{"compound": "YPd2In7", "space_group": "I4/mmm", "method": "DFT (r2SCAN)", "N_4d(EF) of Y in states/(eV·Y atom)": 0.52, "N_4d(EF) of Pd in states/(eV·Pd atom)": 0.13, "N_5s(EF) of In in states/(eV·In atom)": 0.054, "N_5p(EF) of In in states/(eV·In atom)": 0.24}
{"compound": "BaIn2Al2", "space_group": "#129", "method": "DFT (r2SCAN)", "N_5d(EF) of Ba in states/(eV·Ba atom)": 0.18, "N_5s(EF) of In in states/(eV·In atom)": 0.036, "N_5p(EF) of In in states/(eV·In atom)": 0.18, "N_3p(EF) of Al in states/(eV·Al atom)": 0.17}
{"compound": "BaIn3Ge2", "space_group": "#12", "method": "DFT (r2SCAN)", "N_5d(EF) of Ba in states/(eV·Ba atom)": 0.24, "N_5s(EF) of In in states/(eV·In atom)": 0.074, "N_5p(EF) of In in states/(eV·In atom)": 0.18, "N_4s(EF) of Ge in states/(eV·Ge atom)": 0.037, "N_4p(EF) of Ge in states/(eV·Ge atom)": 0.26}
{"compound": "Ca2PtCu3Ge4", "space_group": "#115", "method": "DFT (r2SCAN)", "N_3d(EF) of Ca in states/(eV·Ca atom)": 0.34, "N_5d(EF) of Pt in states/(eV·Pt atom)": 0.43, "N_3d(EF) of Cu in states/(eV·Cu atom)": 0.14, "N_4s(EF) of Ge in states/(eV·Ge atom)": 0.067, "N_4p(EF) of Ge in states/(eV·Ge atom)": 0.47}